C<sub>2</sub>H<sub>5</sub>N<sub>7</sub>O<sub>4</sub> [P2<sub>1</sub>/c, No. 14], at a pressure of 0.5 GPa by DD-PBE0 -> calculated minimum vertical band gap 4.649 eV
vacancy-ordered double perovskite Rb<sub>2</sub>SeBr<sub>6</sub> [Fm-3m, No. 225], -2.4% axial strain in the [111] direction by r2SCAN meta-GGA -> strain-induced change in total energy 1.584 meV atom⁻¹, σ (uniaxial, tension positive) -0.620 GPa